Q: What does r²SCAN+rVV10 give for Sb2Te3(0001) grown on GeSb2Te4(0001)?
A: The ideal work of separation (W_sep) is 0.339 J/m², the shortest interatomic distance across the interface is 3.90 Å and the interface dipole barrier is 0.00723 eV.

Task: estimate the r2SCAN result for hexagonal Mg1 N3 Ta4 (P6_3/mmc).
Answer: cell volume per atom 12.6 Å³ per atom

Task: estimate the r²SCAN+rVV10 result for BeF2(10-11) grown on RbCaF3(110), coincidence cell 3.
Answer: ideal work of separation (W_sep) 1.63 J/m², shortest interatomic distance across the interface 1.52 Å and interface dipole barrier 1.57 eV

Q: What does r²SCAN+rVV10 with HSE06 band edges give for the monoclinic HfZrO4(001) [ferroelectric hafnia (100)]/ferroelectric orthorhombic ZrO2(100) interface?
A: The VBM of HfZrO4 relative to ZrO2 is -0.0286 eV and the CBM of HfZrO4 relative to ZrO2 is 0.190 eV.

Task: estimate the r²SCAN+rVV10 result for Fe(110) grown on B6As(01-12).
Answer: shortest interatomic distance across the interface 2.02 Å and interface dipole barrier 0.377 eV

Q: What does r²SCAN+rVV10 with HSE06 band edges give for a PtTeSe/WTe2 heterobilayer?
A: The CBM of PtTeSe relative to WTe2 is -0.688 eV.

Task: estimate the r²SCAN+rVV10 with HSE06 band edges result for the Te(10-10)/InVO4(010) interface.
Answer: VBM of Te relative to InVO4 3.85 eV and CBM of Te relative to InVO4 -0.387 eV

Q: What does r²SCAN+rVV10 give for AlSb(110) grown on ZnGa2O4(110)?
A: The ideal work of separation (W_sep) is 1.54 J/m², the shortest interatomic distance across the interface is 1.80 Å and the interface dipole barrier is -0.0585 eV.

In experiments on La on Si, the Schottky barrier for electrons is 0.4 eV (n-type) and the Schottky barrier for holes is 0.7 eV (p-type).
Task: estimate the r²SCAN with HSE06 band edges result for Si(100) with a La overlayer.
Answer: n-type barrier height 0.159 eV and p-type barrier height 0.960 eV

Q: What does r²SCAN+rVV10 give for Ta(110) on LaAlO3(11−20) (remark: this method failed a lab check: a work of adhesion's change between two substrates)?
A: The separation work is 2.05 J/m², the adhesion work (no more than twice the surface energy of the metal) is 2.05 J/m² and the contact angle is 106 degrees.

Task: estimate the r²SCAN+rVV10 result for Cmcm NiB(111) on P63mc GaN(10-10).
Answer: shortest interatomic distance across the interface 1.39 Å and interface dipole barrier 0.795 eV

Q: What does r2SCAN give for rhombohedral B3 Zr1 (R-3m)?
A: The G is 144 GPa and the E is 346 GPa.

Task: estimate the r²SCAN+rVV10 with HSE06 band edges result for a HfSe2/ZrSeS heterobilayer (remark: this method failed a lab check: barrier for holes).
Answer: VBM of ZrSeS relative to HfSe2 -0.357 eV

Task: estimate the r2SCAN result for Ta2N3F (C2/m).
Answer: theoretical density 8.46 g cm⁻³, ΔE vs. competing phases 26 meV atom⁻¹ and cohesive energy 6.88 eV per atom

Q: What does r2SCAN give for TmNi2RuBe2 (Cmmm)?
A: The bulk modulus K is 160 GPa.

Q: What does r²SCAN+rVV10 give for Co2FeAl(110) grown on InGaAs2(112) [zincblende (110)]?
A: The shortest interatomic distance across the interface is 2.28 Å and the interface dipole barrier is 0.568 eV.

Task: estimate the r²SCAN+rVV10 with HSE06 band edges result for a TmIn3(111) contact to AlN(0001)A, coincidence cell 2 (remark: this method failed a lab check: a barrier's change between two metals on one substrate; 4f levels left out).
Answer: n-type barrier height 2.75 eV and p-type barrier height 2.90 eV

Q: What does r²SCAN with HSE06 band edges give for InAs(100) with a CoGa overlayer (remark: this method failed a lab check: a barrier's change between two contacts on one III–V crystal; this method failed a lab check: a barrier's change between two nitrides or other such compounds on Si or Ge)?
A: The n-type barrier height is -0.115 eV and the p-type barrier height is 0.364 eV.

Task: estimate the r²SCAN+rVV10 result for In4BrF3 (P1).
Answer: formation enthalpy -1.54 eV per atom

Task: estimate the r²SCAN+rVV10 result for BaZrO3(110) grown on SiB3(100), coincidence cell 2.
Answer: ideal work of separation (W_sep) 2.44 J/m², shortest interatomic distance across the interface 1.42 Å and interface dipole barrier -1.87 eV

Q: What does r²SCAN+rVV10 with HSE06 band edges give for a PtCoO2(01-12) contact to MoO3(100) (remark: this method failed a lab check: a barrier's change between two metals on one substrate)?
A: The n-type barrier height is 0.257 eV and the p-type barrier height is 2.95 eV.

Task: estimate the r²SCAN+rVV10 result for Fd-3m ZnAl2S4(100) on P63mc CdS(11-20).
Answer: ideal work of separation (W_sep) 0.871 J/m², shortest interatomic distance across the interface 2.30 Å and interface dipole barrier 0.540 eV

Task: estimate the r²SCAN+rVV10 result for Fm-3m Rb2PbCl6(111) on Fm-3m Cs2SnCl6(111).
Answer: ideal work of separation (W_sep) 0.309 J/m², shortest interatomic distance across the interface 3.60 Å and interface dipole barrier 0.318 eV

Task: estimate the r²SCAN+rVV10 result for TaO2(110) grown on BAs(111)A, coincidence cell 3.
Answer: shortest interatomic distance across the interface 1.42 Å and interface dipole barrier 0.170 eV

Task: estimate the r²SCAN+rVV10 with HSE06 band edges result for the CaF2(111)/hexagonal BN(0001) interface, coincidence cell 2.
Answer: VBM of CaF2 relative to BN -2.95 eV and CBM of CaF2 relative to BN 1.02 eV

Task: estimate the r²SCAN+rVV10 result for LuPd(100) grown on LiTaO3(11-20).
Answer: shortest interatomic distance across the interface 2.12 Å and interface dipole barrier 0.0306 eV

Task: estimate the r2SCAN result for rhombohedral Al13 O21 Ti3 (R-3) (remark: the magnetic order is undecided).
Answer: magnetic moment per atom 0.01 μ_B/atom

Task: estimate the r²SCAN+rVV10 result for Ba5Sb4(100) grown on KCl(100), coincidence cell 2.
Answer: ideal work of separation (W_sep) 0.297 J/m², shortest interatomic distance across the interface 3.08 Å and interface dipole barrier 2.11 eV

Task: estimate the r²SCAN+rVV10 result for Hf(10-11) grown on PtSb(10-11), coincidence cell 3.
Answer: ideal work of separation (W_sep) 3.92 J/m², shortest interatomic distance across the interface 2.61 Å and work function of Hf minus that of PtSb -1.00 eV

Q: What does r²SCAN+rVV10 give for GaAs(110) grown on cubic CdS(110)?
A: The ideal work of separation (W_sep) is 1.37 J/m², the shortest interatomic distance across the interface is 2.35 Å and the interface dipole barrier is -0.0504 eV.

Q: What does r²SCAN+rVV10 with HSE06 band edges give for the CaF2(110)/Sb2Se3(101) interface?
A: The VBM of CaF2 relative to Sb2Se3 is -3.69 eV and the CBM of CaF2 relative to Sb2Se3 is 4.46 eV.

Task: estimate the r²SCAN+rVV10 result for R-3m Bi(01-12) on P42/mnm ZnSb2O6(100).
Answer: shortest interatomic distance across the interface 2.17 Å and interface dipole barrier -2.34 eV